transition-state theory on optB88-vdW//r2SCAN+rVV10 gives the reaction TiI4 → TiI3* + I* at a full inhibitor layer of aniline (bound by aniline → C6H6N* + ½ H2; 4.5 per nm²), less one molecule per cell, on bare TiN(100) (1.78 nm² cell, gas at 10 Pa) (remark: not checked against measurements; from a constrained structure, not a true saddle; the product can fall back, so it assumes a further step that takes 1 s; the top may be a constrained point on the way into the layer; with estimated vibrations) a base-10 logarithm of the per-site net rate in s⁻¹ at 250 °C, assuming no competing reactions of -4.4, a base-10 logarithm of the per-site net rate in s⁻¹ at 400 °C, assuming no competing reactions of -6.4 and a base-10 logarithm of the per-site net rate in s⁻¹ at 550 °C, assuming no competing reactions of -7.7. transition-state theory on optB88-vdW//r2SCAN+rVV10 predicts that the reaction [C6H6N]H* + Ru(EtCp)2 → [C6H6N]Ru(EtCp)* + EtCpH (Ru(EtCp)2 = bis(ethylcyclopentadienyl)ruthenium) at a full inhibitor layer of aniline (bound by aniline → aniline*; 3.3 per nm²) on amorphous HfO₂ surface with 6.7 F atoms per nm² (1.19 nm² supercell, gas pressure 10 Pa) (remark: not checked against measurements; a higher saddle may lie on the way; a spectator ligand has slipped on or left its metal; one patch of a glass that a learned potential made; the slab has a lower form; with estimated vibrations) has a base-10 logarithm of the per-site net rate in s⁻¹ at 150 °C, assuming no competing reactions of -38.3, a base-10 logarithm of the per-site net rate in s⁻¹ at 250 °C, assuming no competing reactions of -31.2 and a base-10 logarithm of the per-site net rate in s⁻¹ at 350 °C, assuming no competing reactions of -26.4. transition-state theory on optB88-vdW//r2SCAN+rVV10 predicts that the reaction Hf(NMe2)4 → C8H23HfN4* + H* (by C-H scission; Hf(NMe2)4 = tetrakis(dimethylamido)hafnium) at a full inhibitor layer of butanethiol (bound by BuSH → C4H9S* + ½ H2; 6.1 per nm²), less one molecule per cell, on bare W(110) surface (1.48 nm² supercell, gas pressure 10 Pa) (remark: not checked against measurements; a higher saddle may lie on the way; a product has no bond to the surface, and might desorb; an unconfirmed saddle; the reference layer relaxed to a lower form; with estimated vibrations) has a base-10 logarithm of the per-site net rate in s⁻¹ at 150 °C, assuming no competing reactions of -29.5, a base-10 logarithm of the per-site net rate in s⁻¹ at 250 °C, assuming no competing reactions of -25.2 and a base-10 logarithm of the per-site net rate in s⁻¹ at 350 °C, assuming no competing reactions of -22.2. transition-state theory on r2SCAN+rVV10 predicts that the reaction [C2H3O2]* + Ru(PhEt)(Et-chd) → [C2H3O2]Ru(PhEt)* + Et-chd (Ru(PhEt)(Et-chd) = (1-ethyl-1,4-cyclohexadiene)(ethylbenzene)ruthenium) at a full inhibitor layer of acetic acid (bound by AcOH + OH* → C2H3O2* + H2O; 0.7 per nm²) on methylated amorphous SiO₂ with 2.8 Si-CH₃/nm² and 1.4 OH/nm² (model of SiOCH) (1.45 nm² supercell, gas pressure 10 Pa) (remark: not checked against measurements; crowded by its periodic images; no saddle was found; one patch of a glass that a learned potential made; the products lie above the transition state; the slab may have a lower form; with estimated vibrations) has a base-10 logarithm of the per-site net rate in s⁻¹ at 150 °C, assuming no competing reactions of -27.4, a base-10 logarithm of the per-site net rate in s⁻¹ at 250 °C, assuming no competing reactions of -21.3 and a base-10 logarithm of the per-site net rate in s⁻¹ at 350 °C, assuming no competing reactions of -17.2. transition-state theory on rev-vdW-DF2//r2SCAN+rVV10 predicts that the reaction HfCl4 → HfCl3* + Cl* at a full inhibitor layer of (dimethylamino)trimethylsilane (bound by SiMe3(NMe2) → SiC3H9* + C2H6N*; 1.1 per nm²) on Ru(0001)-(2×2)-O (0.25 ML, hcp sites) (1.76 nm² supercell, gas pressure 10 Pa) (remark: not checked against measurements; the product can fall back, so it assumes a further step that takes 1 s; with estimated vibrations) has a base-10 logarithm of the per-site net rate in s⁻¹ at 150 °C, assuming no competing reactions of -2.8, a base-10 logarithm of the per-site net rate in s⁻¹ at 250 °C, assuming no competing reactions of -2.2 and a base-10 logarithm of the per-site net rate in s⁻¹ at 350 °C, assuming no competing reactions of -1.9. transition-state theory on optB88-vdW//r2SCAN+rVV10 predicts that the reaction HfCl4 → HfCl3* + Cl* at a full inhibitor layer of imidazole (bound by imidazole → C3H3N2* + ½ H2; 6.1 per nm²), less one molecule per cell, on bare Cu(111) surface (1.48 nm² supercell, gas pressure 10 Pa) (remark: not checked against measurements; the product can fall back, so it assumes a further step that takes 1 s; with estimated vibrations) has a base-10 logarithm of the per-site net rate in s⁻¹ at 150 °C, assuming no competing reactions of -18.9, a base-10 logarithm of the per-site net rate in s⁻¹ at 250 °C, assuming no competing reactions of -17.6 and a base-10 logarithm of the per-site net rate in s⁻¹ at 350 °C, assuming no competing reactions of -16.7. transition-state theory on HSE06-D3(BJ)//r2SCAN+rVV10 gives the reaction O-H* + ZnEt2 → O-ZnEt* + C2H6 (ZnEt2 = diethylzinc) at a full inhibitor layer of (dimethylamino)trimethylsilane (bound by SiMe3(NMe2) + H* → SiC3H9* + C2H7N; 2.7 per nm²), less one molecule per cell, on amorphous Al2O3 with 7.2 OH per nm² (1.11 nm² cell, gas at 10 Pa) (remark: not checked against measurements; one patch of a glass that a learned potential made; the slab has a lower form; with estimated vibrations) a base-10 logarithm of the per-site net rate in s⁻¹ at 150 °C, assuming no competing reactions of 4.4, a base-10 logarithm of the per-site net rate in s⁻¹ at 250 °C, assuming no competing reactions of 4.3 and a base-10 logarithm of the per-site net rate in s⁻¹ at 350 °C, assuming no competing reactions of 4.2. transition-state theory on optB88-vdW//r2SCAN+rVV10 predicts that the reaction MoOF4 → MoOF3* + F* at a full inhibitor layer of acetic acid (bound by AcOH → C2H3O* + O* + ½ H2; 3.9 per nm²) on bare Mo(110) surface (1.54 nm² supercell, gas pressure 10 Pa) (remark: not checked against measurements; the product can fall back, so it assumes a further step that takes 1 s; with estimated vibrations) has a base-10 logarithm of the per-site net rate in s⁻¹ at 250 °C, assuming no competing reactions of -1.9, a base-10 logarithm of the per-site net rate in s⁻¹ at 400 °C, assuming no competing reactions of -3.2 and a base-10 logarithm of the per-site net rate in s⁻¹ at 550 °C, assuming no competing reactions of -5.0.